| Compound | Space group | Case | Functional | Remark | Result | measured |
|---|---|---|---|---|---|---|
| rutile tin dioxide | - | manganese at an interstitial site (Mn_i) | r²SCAN with HSE06 band edges | a lower state may be missing; a further charge may be stable | highest stable charge q 4 e; q_min (lowest stable charge state) 1 e | - |
| pristine Pt(111) | - | reaction Hf(MeCp)2Me2 → Hf(MeCp)2Me* + Me* (Hf(MeCp)2Me2 = dimethylbis(methylcyclopentadienyl)hafnium), cell footprint 1.07 nm² | r²SCAN+rVV10 | this method missed its lab check on barriers; a lower, reacted state exists; its electronic state is in doubt | reaction barrier from the adsorbed state 0.31 eV | - |
| amorphous SiO2 with 4.1 OH/nm² | - | band of the bend of OH bonded to Si (mixed with the Si-O stretch of OH bonded to Si; motion of the slab's own bonds; one mode per cell) at the reacting site after the step O-H* + Si2Cl6 → O-Si(SiCl3)Cl2* + HCl (SiCl3 = trichlorosilyl), cell covering 1.5 square nanometres | r²SCAN+rVV10 | not checked against measurements; one small patch, and a learned potential made the glass; the product may have lower forms | IR intensity per cell with the field normal to the surface 50 km/mol | - |
| silicon | - | substitutional yttrium (YSi), atoms exchanged with reservoirs of the pure elements | HSE | not converged with the cell's size; a hybrid suits this metal reservoir poorly; not checked against measurements | energy of formation for net charge +1 with the electron chemical potential at the VBM 2.15 eV; energy of formation for net charge 0 with the electron chemical potential at the VBM 2.52 eV | - |
| GaAs | F-43m | under a constant hydrostatic pressure of 8 GPa, in tension along [100], other stresses relaxed, stress and strain counted from the hydrostatic state | r²SCAN | on a k-mesh that may miss the band edges; past the first instability in r2SCAN | calculated band gap at 27.5% tensile strain 0.00 eV; calculated band gap at 28.7% tensile strain 0.00 eV; calculated band gap at 30% tensile strain 0.00 eV; calculated band gap at 32.5% tensile strain 0.00 eV | - |
| reaction [Al(H2O)6]³⁺ + C3H2O4²⁻ ⇌ [Al(C3H2O4)(H2O)4]⁺ + 2 H2O in aqueous solution | - | ligand, in any protonation state: malonate | DLPNO-CCSD(T)/CBS//B3LYP-D4 plus ωB97M-V/SMD solvation with no outer waters | the same calculation in ωB97M-V/SMD missed its lab check; the method's mean absolute error on like measurements is 9.5 log units | lg K for complex formation at 25 °C 27.0 | - |
| CCCC/Ru(10-15) | - | - | RPBE//rev-vdW-DF2 | the same calculation in rev-vdW-DF2 missed its lab check | energy of formation from CH4(g) and H2(g) 6.44 eV | - |
| polar orthorhombic (Pca21) Hf0.5Zr0.5O2 with Ge on 3.12% of the cation sites | - | stress-free, one quasi-random Zr16Hf15GeO64 cell | r²SCAN+rVV10 | - | Born effective charge Z* of Ge (average) 4.42 e; Born effective charge Z* of Hf (average) 5.25 e; Born effective charge Z* of Zr (average) 5.32 e; Born effective charge Z* of O (average) -2.63 e | - |
| Zn on Sn's site in free-standing monolayer SnO | - | - | r²SCAN+rVV10 | a lower bound, as the guest's own compounds aren't counted; not checked against measurements | E^f[D^0] at the Sn-rich limit, with hcp Zn as the Zn reservoir 0.33 eV; E^f[D^0] at the O-rich limit, with hcp Zn as the Zn reservoir -2.30 eV | - |
| B-tantalum pentoxide | - | tantalum-site germanium (GeTa) | r²SCAN | - | number of unpaired electrons in the +1 charge state 0.0; number of unpaired electrons in the 0 charge state 1; number of unpaired electrons in the -1 charge state 0.0; number of unpaired electrons in the -3 charge state 0.0; Ge local moment for q = 0 (PAW sphere) -0.01 μ_B | - |
| gas-phase dissociation Te(vinyl)2 → Te(vinyl) + C2H3 | - | - | r²SCAN-D4//ωB97X-D3(BJ) | not checked against measurements | ΔE_diss(0 K) 2.42 eV | - |
| (110) silicon with a SiO2 overlayer | - | Si dangling bond (backed by three Si, a centre of the Pb family) near the interface, 0.7 Å into the Si from interface 2, total charge 0, reaction: Si• + H2 → Si-H + H | r²SCAN+rVV10 | one path at one site in one model; the released atom ends up bonded, not free; the same calculation in HSE06 missed its lab check | ΔEIS vs. DB⁰ + H2(g) 0.38 eV; ETS − E(DB⁰) − E(H2, gas) 1.38 eV; EFS relative to neutral DB + H2(g) 0.74 eV; reaction energy from isolated reactants to isolated products 1.26 eV | - |
| amorphous indium-gallium oxide (3:1 In:Ga) | - | O atom (bonded to 2 In and 1 Ga; 1.62 Å from the defect) at interstitial H (charge -1; as a hydroxyl; nearest metals In at 2.4 Å, In at 2.5 Å, In at 2.6 Å, Ga at 2.9 Å and In at 2.9 Å) | HSE06 on r²SCAN geometries | such values missed their lab check; a learned potential made the glass; it may ionize in a larger cell; metals trap two of the electrons, and in HSE06 such forms are almost never as stable as charge +1 | ¹⁷O C_Q 4.16 MHz | - |
| β-Si3N4 | P63/m | Mn on Si's site, charge +1, spin 1, about Cs symmetry, nucleus: Si with 4 N at 1.72 to 1.75 Å, 2.95 Å from the atom with the most spin, mean of 2 alike | HSE | - | local spin population from Voronoi analysis 0.008 electrons; PAW-sphere s spin population of the atom 0.002 electrons; p-orbital spin population in the atom's PAW sphere 0.004 electrons; d-projected spin magnetization within the atom's PAW sphere 0.001 electrons | - |
| N–Mn pair (neutral atoms, isolated) | - | lowest state found, impact parameter b = 0, vs. Ecm | scalar-relativistic PBE0 | not checked against measurements | distance of closest approach at 1 eV 1.258 Å; distance of closest approach at 3 eV 1.190 Å; distance of closest approach at 10 eV 1.062 Å; distance of closest approach at 30 eV 0.900 Å; distance of closest approach at 100 eV 0.708 Å; distance of closest approach at 300 eV 0.538 Å | - |
| gaseous VCl4 | - | - | PBE0-D3(BJ) | - | dipole moment 0.00 D; HOMO energy level -8.09 eV; calculated E_gap (HOMO-LUMO) 3.28 eV; zero point energy 14.8 kJ/mol; S°(298 K) 364 J/(mol K); harmonic frequency of the strongest IR band 490 cm^-1 | - |
| a free-standing (100) film of 12 cation layers cut from anatase (I41/amd) TiO2 | - | bare | r²SCAN+rVV10 | not checked against measurements | ECoN in cation layer 7 (numbered from the side with the higher vacuum level) 6.0; ECoN in cation layer 8 (numbered from the side with the higher vacuum level) 5.9; ECoN in cation layer 9 (numbered from the side with the higher vacuum level) 6.0; ECoN in cation layer 10 (numbered from the side with the higher vacuum level) 5.9; ECoN in cation layer 11 (numbered from the side with the higher vacuum level) 5.7; ECoN in cation layer 12 (numbered from the side with the higher vacuum level) 4.5 | - |
| rhodium silicide | P2_1/c | relaxed using the r2SCAN functional, a the shortest axis and c the longest | HSE06 + Boltzmann transport with a constant relaxation time | the same calculation in r2SCAN missed its lab check on Hall coefficients for a constant mean free path; its Fermi surface is small, so slight doping could change this greatly | directionally averaged low-field Hall coefficient R0 at T = 295 K 50.3 ×10⁻¹⁰ m³/C | - |
| substitutional Ti on the S site in freestanding 2H-MoS2 monolayer | - | - | r²SCAN+rVV10 | not checked against measurements | formation energy when neutral (from hcp Ti and α-S) 2.65 eV | - |
| gaseous AlH(nBu)⁺ | - | singlet, cation of: butylhydridoaluminium | ωB97X-D3(BJ) | - | zero point energy (ZPE) 3.535 eV | - |
| gas-phase reaction HN(CH3)2 + SiH(OSiH3)3 → H2 + Si(OSiH3)3(N(CH3)2) | - | second reactant: a molecular model of a hydride; surface modeled: silica | transition-state theory with Eckart tunneling on ωB97M-V//ωB97X-D3(BJ) | not checked against measurements | base-10 logarithm of the limiting high-pressure rate constant k∞ in cm³ molecule⁻¹ s⁻¹ at 100 °C -30.6; base-10 logarithm of the limiting high-pressure rate constant k∞ in cm³ molecule⁻¹ s⁻¹ at 200 °C -27.5; base-10 logarithm of the limiting high-pressure rate constant k∞ in cm³ molecule⁻¹ s⁻¹ at 300 °C -25.3; base-10 logarithm of the limiting high-pressure rate constant k∞ in cm³ molecule⁻¹ s⁻¹ at 400 °C -23.8 | - |
| gas-phase ion-pair formation e⁻ + MoCl2(PMe3) → MoCl2⁻ + PMe3⁺ + e⁻ | - | - | PBE0-D3(BJ)//ωB97X-D3(BJ) | not checked against measurements | thermochemical threshold at 0 K 7.10 eV | - |
| germanium (100)-(2×1) surface, dimer dangling bonds each saturated by one H | - | reaction Ge-H* + HfCl4 → Ge-HfCl3* + HCl (ligand exchange on a hydrogen-ended surface), cell cross-section 1.28 nm² parallel to the surface | ωB97M-V//r²SCAN+rVV10 | not checked against measurements | energy barrier measured from the adsorbed state 1.71 eV; ΔE‡ measured from the infinitely separated reactants 1.04 eV; reverse activation energy from the adsorbed products 0.32 eV; overall reaction barrier, maximum energy rise from any state to a subsequent state, including product desorption 1.79 eV | - |
| reactant complex of the gas-phase ligand exchange Ir(CH2CHCHCH2)Cp + AlH3 → IrH(CH2CHCHCH2) + AlH2Cp | - | spin multiplicity 1 | ωB97X-D3(BJ) | - | separation of the aluminum and carbon atoms between which the reaction forms a bond 2.88 Å; Al-C MBO (bond formed on reaction) 0.08 | - |
| amorphous 2:1:1 indium-gallium-zinc oxide | - | In atom (bonded to 6 O at 2.05 to 2.49 Å), quenched sample no. 2, free of defects | r²SCAN | such values missed their lab check, which had only other elements; a learned potential made the glass | ¹¹⁵In quadrupolar coupling constant C_Q -112 MHz; quadrupole asymmetry parameter η 0.85 | - |
| CsCl-type LuHg | - | - | r²SCAN | - | cell length a 3.618 Å | a = 3.607 Å (CsCl type, 298 K) |
| gas-phase reaction Co(MeCp)(cod) + NH3 → Co(NH2)(cod) + MeCpH | - | cod: 1,5-cyclooctadiene | PBE0-D3(BJ) | - | size of the imaginary frequency along the reaction coordinate at the transition state 578 cm^-1; internuclear distance of the partially broken N-H bond in the activated complex 1.628 Å; internuclear distance of the partially broken Co-C bond in the activated complex 3.401 Å; transition-state C-H bond length (bond being formed) 1.213 Å; transition-state Co-N bond length (bond being formed) 1.880 Å | - |
| cleavage of the CF–C bond in gas-phase C2F | - | parent molecule: fluoroethynyl radical | r²SCAN-D4//ωB97X-D3(BJ) | not checked against measurements | ΔE_diss(0 K) 5.43 eV | - |
| Ti(NH2)I3* + H* → Ti(NH2)I2* + HI* on TiN(100) (N/Ti termination) | - | - | optB88-vdW//rev-vdW-DF2 | the same calculation in rev-vdW-DF2 missed its lab check; only an estimate, as no saddle converged; the top lies below the separated reactants or products | transition-state energy relative to the separately adsorbed reactants 1.94 eV | - |
| GaN (P63mc) with Si on 2.08% of the Ga sites (9.2×10²⁰ cm⁻³) | - | periodic array of neutral dopants, at the undoped r2SCAN lattice, no spin-orbit coupling | HSE06 on r²SCAN geometries | this method missed its lab check | Fermi energy EF above the valence-band maximum (VBM) 4.280 eV; increase in the optical gap ΔEg,opt 1.249 eV; m*_opt (electrons) 0.402 m0; Drude plasma frequency 1.77 eV | - |
| carbon | Fd-3m | substitutional niobium (NbC), charge state +1, Nb relaxed off-center | GGA-PBEsol | from a small supercell, whose images affect the defect strongly | on-site spring constant k_min of niobium in the most compliant direction 32.9 eV/Å²; Nb self-force constant in the principal direction of intermediate stiffness 67.0 eV/Å²; largest eigenvalue of the on-site force-constant matrix of Nb 67.0 eV/Å² | - |
| gas-phase ion-pair formation e⁻ + Se(SiMe3)F → Se(SiMe3)⁺ + F⁻ + e⁻ | - | - | PBE0-D3(BJ)//ωB97X-D3(BJ) | not checked against measurements | thermochemical threshold at 0 K 8.39 eV | - |